First-principles data

With r2SCAN, we obtain for CHf<sub>2</sub>Sb (space group R-3m, no. 166) a density of states N(E) averaged over approximately E<sub>F</sub> ± 0.4 eV of 0.491 states/eV per atom.